Calculated properties

monoclinic ZrO2 (P21/c), interstitial Mo / G₀W₀@r2SCAN + r2SCAN relaxation energies (remark: a lower state may be missing; less sure for a partly filled d or f shell; the host's gap may be too narrow; not converged with the cell's size; not checked against measurements) / charge-state transition level (+1/0) referenced to the VBM: 4.10 eV
InGaZnO4 quenched into the amorphous state at 3 K ps⁻¹, O atom (bonded to 1 In, 1 Ga and 1 Zn; 3.62 Å from the defect) at interstitial H (charge +1; as a hydroxyl; nearest metals Zn at 2.4 Å, Zn at 2.5 Å, In at 2.6 Å, Ga at 2.9 Å and In at 3.0 Å) / r2SCAN meta-GGA (remark: such values missed their lab check; a learned potential made the glass; includes a lasting rearrangement of the glass) / ¹⁷O quadrupolar coupling constant C_Q: 3.43 MHz / EFG asymmetry parameter η: 0.65
nitrogen substituting for oxygen in amorphous indium gallium zinc oxide (In:Ga:Zn = 2:1:3), at an O site originally bonded to Zn at 1.85 Å, Zn at 2.10 Å, In at 2.15 Å / HSE06 hybrid DFT (remark: a learned potential made the glass; not checked against measurements, and a related check on crystals missed; one site in one model) / charge-state transition level (+1/-1) referenced to the VBM: 1.52 eV
cleavage of the Ta–O bond by HCl in water for the TaO(OH)2-OTaO(OH)2 cluster model of Ta2O5, 3 further explicit waters, etchant at 1 mol/L, its parts already together, a path on which the metal first binds the new group / ωB97M-V/C-PCM//B3LYP-D4 (remark: this method missed its lab check; rough, as its top isn't a saddle; the metal has fewer neighbors than in many solids, so may react far more easily than its film; the metal may hold too few waters; ωB97M-V's barriers on metals are below measured ones; forms with a further bridge, which can be much lower, were left out) / Gibbs energy of activation at 25 °C taken as the largest increase from the reactants or any preceding minimum: 44.3 kJ mol⁻¹ / common logarithm of the transition-state theory (TST) rate per bond per second with 1 molar pre-associated etchant at 25 °C: 5.0
aqueous-phase reaction between H2O2 and SiH(SiH3)3 forming H2O and SiH(SiH3)2(OSiH3), undissociated molecules at 1 mol/L in pure water, no explicit solvent / r2SCAN-D4/SMD//B3LYP-D4 (remark: checked against only a few measurements) / free energy of reaction ΔG_r (T = 25 °C): -464.6 kJ mol⁻¹
Si, boron-zinc pair (B_Si–Zn_Si), in its lowest form at each charge / HSE06 hybrid DFT (remark: the spin is unsure) / charge-state transition level (0/-1) referenced to the VBM: 0.24 eV / d(E_T − E_V)/dp, 0/-1 level: -2 meV/GPa / rate of change with pressure of E_C − E_T for the (0/-1) level: -15 meV/GPa
amorphous SiO2 with 4.1 OH per nm², C atom (in C3H10N, which has no bond to the surface; bonded to 3 H and N; one of 3 alike) of reacted NMe3 (turned into C3H10N (with H from the slab, with no bond to the surface)), coverage 0.69 per nm² / PBEsol ΔSCF on r2SCAN+rVV10 geometries (remark: its lab check passed, but had no case like this; one small patch, and a learned potential made the glass; the surface is metastable, as it has a lower form; other products may be lower) / C 1s core-electron binding energy (CEBE) from the adsorbate-free substrate's vacuum level on a scale anchored to one measured line: 292.15 eV
GaN, silicon-vacancy pair (Si_Ga–Va_Ga), charge +1, spin 3/2, about C1 symmetry, nucleus: Ga with 4 N at 1.93 to 1.94 Å, 1.93 Å from the atom with the most spin / HSE06 hybrid DFT (remark: a state with opposed spins is lower; the ground state is unsure; the isotropic part lacks core polarization) / ⁶⁹Ga isotropic hyperfine coupling: -35.5 MHz / axial hyperfine coupling constant b of ⁶⁹Ga (with A∥ = a + 2b): -0.40 MHz
β-Si3N4(10-10) slab carrying 4.5 NH2 and 4.5 NH per square nanometer, recoil ejection of NH2 from the surface, kick along the outward normal to the group NH2 as a whole, which has 1 N-Si bond to the surface and whose N lies 0.52 Å below the highest atom, 1.32 nm² cell at 0 K / r2SCAN meta-GGA / interatomic distance in the N–Si bond to the surface before momentum transfer: 1.73 Å / mean N-H bond length within the group (before the kick): 1.02 Å / initial net Bader charge of the group: -0.76 e / pre-recoil Bader charge Q_B of the N that receives the kick: -1.64 e / avg. Bader charge (bonded Si neighbors, pre-kick): 3.08 e
gas-phase ion-pair formation e⁻ + SnEtCl → SnEt⁺ + Cl⁻ + e⁻ / ωB97M-V//ωB97X-D3(BJ) (remark: not checked against measurements) / thermochemical threshold at 0 K: 7.07 eV
otherwise hydrogen-terminated Ge(110) surface, band of the Ge-H stretch of GeH bonded to three Ge (2 modes per cell) at the reacting site before the step H2S(g) → SH* + H* (at two bonded surface atoms (bare Ge and bare Ge)), 1.4 nm² cell / r2SCAN+rVV10 (remark: not checked against measurements; this method's intensities are noisy on Si and Ge, and weak ones by twofold or more) / surface-normal component of the infrared intensity per cell: 36 km/mol
one Hf atom on substrate-free monolayer 1H-WS2 with a W-centred vacancy including three of its first-shell S atoms (cut from the top face) / RPBE on r2SCAN+rVV10 geometries (remark: the same calculation in r2SCAN+rVV10 missed its lab check) / E_ads at the most favorable site, referenced to the isolated atom, positive for binding: 7.79 eV / lowest-energy-site energy with respect to an adatom on the pristine monolayer: -6.46 eV
a Si dangling bond (backed by two O and one Si) with B in place of the Si near the interface of SiO2 on Si(110), 1.4 Å into the amorphous SiO2 from interface 1 / HSE06 hybrid DFT (remark: one site in one model; shallow levels aren't counted) / equilibrium charge state for any Fermi level position in the Si gap: 0.00 e
an isolated pair of neutral Co and Cs atoms, lowest electronic state found, spin-unrestricted / scalar-relativistic ωB97M-V (remark: unlike r2SCAN's) / net number of unpaired spins at a separation of 0.4 Å: 2 / net number of unpaired spins at a separation of 0.5 Å: 2 / net number of unpaired spins at a separation of 0.6 Å: 0.00
hydroxylated α-Al2O3(0001), with 15.3 bridging OH per nm², surface O atom (bonded to H and Al, and to Ge of the adsorbate; donating an H bond to O; 0.2 Å above the adsorbate-free surface's top heavy atom) beside intact adsorbed GeF4, coverage 0.73 per nm² / r2SCAN+rVV10 / r(O-H): 1.01 Å / r(O-Al): 1.96 Å / oxygen–germanium bond distance to the adsorbate: 1.83 Å / H···A contact length of the donated hydrogen bond (A = O): 1.73 Å
3C-SiC, chromium incorporated on the carbon sublattice (Cr_C), charge +1, 3 unpaired electrons, Cr relaxed off the site, like an interstitial beside a vacancy, no free-carrier scattering, 1e20 defects/cm³ / HSE06 (partly with r2SCAN force constants) + T-matrix and Boltzmann transport (remark: the same calculation in r2SCAN missed its lab check on dopants that give free carriers; the defect's scattering is probably a little low; leaves out scattering by the defect's spin or reorientation; may not be converged in the phonon mesh) / phonon thermal conductivity degradation (T = 300 K): 66 % / increase in thermal resistivity at room temperature: 3.6 m K/kW